Compound  System  Method  Remark  ¹⁷O quadrupolar coupling constant C_Q [MHz]  EFG asymmetry parameter η
amorphous InGaZnO4  O atom (bonded to 2 In and 1 Ga; 3.83 Å from the defect) at an O vacancy (charge +2; the missing O was bonded to 2 In and 1 Ga; nearest metals In at 2.3 Å, In at 2.5 Å, Ga at 3.0 Å, In at 3.2 Å and Ga at 3.4 Å)  DFT-r2SCAN  such values missed their lab check; a learned potential made the glass  5.22  0.33